Calculated properties

Au-Ag-In compound AuAgIn (space group #129), (001) face, t_film = 8.7 Å by GGA-PBEsol → WF 4.6 eV